DFT results

α-cristobalite SiO<sub>2</sub>(101) surface with 4.9 single silanol groups/nm², reaction O-GaEt(OH)* + H2O → O-Ga(OH)2* + C2H6 (co-reactant's ligand exchange; following O-H* + GaEt3 → O-GaEt2* + C2H6 and then O-GaEt2* + H2O → O-GaEt(OH)* + C2H6; the grafted Ga is bonded to one O and one OH of the surface), 1.63 nm² supercell by transition-state theory on HSE06-D3(BJ)//r2SCAN+rVV10 with a ωB97M-V cluster correction (remark: r2SCAN+rVV10 missed its lab check on barriers; a higher saddle may lie on the way) → log10 of the reaction rate per free site (s⁻¹) from the gas phase at 1 Torr and 200 °C -9.0, log10 of the reaction rate per free site (s⁻¹) from the gas phase at 1 Torr and 300 °C -7.0, log10 of the reaction rate per free site (s⁻¹) from the gas phase at 1 Torr and 400 °C -5.6, log10(k<sub>f</sub>/s⁻¹) at 100 °C starting from the adsorbed pre-reaction complex -13.0, log10(k<sub>f</sub>/s⁻¹) at 200 °C starting from the adsorbed pre-reaction complex -7.3, log10(k<sub>f</sub>/s⁻¹) at 300 °C starting from the adsorbed pre-reaction complex -3.7